First-principles data

Formula, Space group, Theory, Hull distance [meV per atom], Cohesive energy E_c [eV/atom], ρ_calc [g/cm^3]
Ce2K2MnSe6, C2/m, r2SCAN+rVV10, 82, 4.33, 4.40